First-principles data

With DFT (r2SCAN), we obtain for rhombohedral Ti3N2 (R-3c, no. 167) a shear modulus G of 143 GPa and a Young modulus of 358 GPa.
Calculations on monoclinic ZnHg2Te3 (Cc, no. 9) with DFT (r2SCAN) yield a shear modulus G of 17 GPa and a Young modulus of 45 GPa.
With DFT (r2SCAN), we obtain for orthorhombic Mg5SrGe2 (Immm, no. 71) a shear modulus G of 36 GPa and a Young modulus of 86 GPa.
Calculations on hexagonal SnCuDy3Se7 (P63, no. 173) with r²SCAN+rVV10 yield a shear modulus G of 26 GPa and a Young modulus of 69 GPa.
Calculations on orthorhombic Zn4Ag (Immm, no. 71) with DFT (r2SCAN) yield a shear modulus G of 23 GPa and a Young modulus of 64 GPa.
With DFT (r2SCAN), we obtain for Na2SiP2 (Ibam) a shear modulus G of 15 GPa and a Young modulus of 39 GPa.
Calculations on cubic InSrBaSbO6 (F-43m, no. 216) with DFT (r2SCAN) yield a shear modulus G of 88 GPa and a Young modulus of 221 GPa.
Calculations on hexagonal PtLuP (P-6m2, no. 187) with DFT (r2SCAN) yield a shear modulus G of 48 GPa and a Young modulus of 130 GPa.
With r²SCAN+rVV10, we obtain for rhombohedral Al3MnTa2 (R-3m, no. 166) a shear modulus G of 128 GPa and a Young modulus of 304 GPa.
Calculations on orthorhombic InLaSrO4 (Pca21, no. 29) with DFT (r2SCAN) yield a shear modulus G of 46 GPa and a Young modulus of 123 GPa.
With DFT (r2SCAN), we obtain for rhombohedral Ir3FeCe2 (R-3m, no. 166) a shear modulus G of 65 GPa and a Young modulus of 173 GPa.
Calculations on delta-Ga3Ni5 with DFT (r2SCAN) yield a shear modulus G of 75 GPa and a Young modulus of 198 GPa.
With DFT (r2SCAN), we obtain for ThAg2Cd (Fm-3m) a shear modulus G of 21 GPa and a Young modulus of 59 GPa.
With r²SCAN+rVV10, we obtain for cubic InAuZr (F-43m, no. 216) a shear modulus G of 57 GPa and a Young modulus of 149 GPa.
With r²SCAN+U, we obtain for orthorhombic Fe2TiO5 (ferric titanate) (Cmcm, no. 63) a shear modulus G of 73 GPa and a Young modulus of 193 GPa.
With r²SCAN+rVV10, we obtain for monoclinic SnAu4 (C2/m, no. 12) a shear modulus G of 13 GPa and a Young modulus of 37 GPa.
With r²SCAN+U, we obtain for monoclinic MnCoNd2O6 (P21/c, no. 14) a shear modulus G of 78 GPa and a Young modulus of 204 GPa.
Calculations on monoclinic SiSeS (P21/c, no. 14) with r²SCAN+rVV10 yield a shear modulus G of 9 GPa and a Young modulus of 24 GPa.
Calculations on orthorhombic AlZr3O (Cmcm, no. 63) with DFT (r2SCAN) yield a shear modulus G of 81 GPa and a Young modulus of 205 GPa.
With r²SCAN+rVV10, we obtain for monoclinic OsTh4Se3 (P2/c, no. 13) a shear modulus G of 38 GPa and a Young modulus of 99 GPa.
With DFT (r2SCAN), we obtain for orthorhombic Pt3Fe5 (Cmmm, no. 65) a shear modulus G of 52 GPa and a Young modulus of 145 GPa.
Calculations on hexagonal GaHf3C2 (P63/mmc, no. 194) with DFT (PBEsol) yield a shear modulus G of 127 GPa and a Young modulus of 305 GPa.
With DFT (r2SCAN), we obtain for ThNbN3 (Cmcm) a shear modulus G of 69 GPa and a Young modulus of 183 GPa.
Calculations on hexagonal Al3LuC3 (P63/mmc, no. 194) with r²SCAN+rVV10 yield a shear modulus G of 154 GPa and a Young modulus of 357 GPa.